1. AlZn2NaSe4 (No. 40): N12 (remark: doubtful) harmonic average of the effective mass of holes over crystal directions 0.778 m0
2. ZrMgSi2O7 (No. 5): r²SCAN harmonic average of the effective mass of holes over crystal directions 2.504 m0
3. C10H6S2 (No. 2): rVV10 harmonic average of the effective mass of holes over crystal directions 2.607 m0
4. NaClF (No. 139), +1.6% biaxial strain in the (110) plane, other dimensions held: PBEsol+D3(BJ) harmonic average of the effective mass of holes over crystal directions 1.811 m0